At the r²SCAN+rVV10 level, monoclinic La₆SbAs₂S₃ (C2/m) shows a calculated band gap with SOC of 0.00 eV.